Calculated properties

## YGdO2F2 [C2/m]
GGA-PBEsol results
bulk modulus: 140 GPa

## Cu3O [P6322]
GGA-PBEsol results
electronic density of states near the Fermi level (within about 0.2 eV): 0.179 states/eV per atom

## InLi5O4 [P2/m]
r²SCAN results
calculated minimum direct band gap: 4.218 eV

## WMoN2 [Amm2]
HSE06 results
remark: doubtful: it includes the strain energy of another functional's geometry
ΔE_f: -0.15 eV atom⁻¹

## GaAl2Co2Ir [I4/mmm]
GGA-PBEsol results
calculated band gap: 0.00 eV

## Mo2WS5Te [P3m1]
LDA results
volume: 17.9 A^3/atom

## BaPtAu4 [Cmmm], at 1 GPa
HISS results
volume: 21.3 A^3/atom

## PdIr2Zr [P4/mmm]
HSE06 results
volume: 15.4 A^3/atom